Ni2GaAl (Fm-3m) was studied in WC, where its density of states within about 0.2 eV of the Fermi level equals 0.426 states/eV per atom and its mean Fermi velocity equals 7.155 10⁵ m/s. Pd7Cd (Fm-3m) (+2.4% uniaxial strain along [110]) was studied in DFT-HSE06, where its density of states within about 0.2 eV of the Fermi level equals 1.042 states/eV per atom, its energy relative to the unstrained cell equals 1.770 meV/atom and its uniaxial stress, positive in tension equals 0.961 GPa. intermetallic HfMo (Cmm2) was studied in DFT-r2SCAN, where its density of states within about 0.2 eV of the Fermi level equals 1.032 states/eV per atom, its Drude plasma energy (mean over directions) equals 4.822 eV and its resistivity times mean free path, ρλ (mean over directions) equals 9.300 10⁻¹⁶ Ω m². the copper mercury lead sulfide Cu2HgPbS4 (I-42m) (-1% biaxial strain in the (001) plane) was studied in DFT-PBEsol, where its density of states within about 0.2 eV of the Fermi level equals 0.301 states/eV per atom, its energy relative to the unstrained cell equals 0.819 meV/atom and its mean in-plane stress, positive in tension equals -0.602 GPa.